an interstitial O2 molecule in amorphous InGaZnO4 of low density (4.75 g/cm³), charge 0, as a triplet O2 molecule, with O bonded to Zn at 2.42 Å, and O bonded to no metal | r2SCAN (remark: a learned potential made the glass) | O-O bond length: 1.206 Å | highest harmonic wavenumber of the defect's atoms, with the host held: 1598 cm-1 | mean Bader charge of that O: -0.01 e
oxygen interstitial (O_i) in amorphous Ga-Zn oxide with Ga:Zn = 1:2, charge 0, as a peroxide ion, with O bonded to Ga at 1.97 Å, Zn at 2.29 Å, and O bonded to Zn at 2.05 Å, Ga at 2.11 Å, Zn at 2.21 Å | r2SCAN (remark: a learned potential made the glass) | O-O bond length: 1.477 Å | highest harmonic wavenumber of the defect's atoms, with the host held: 892 cm-1 | mean Bader charge of that O: -0.71 e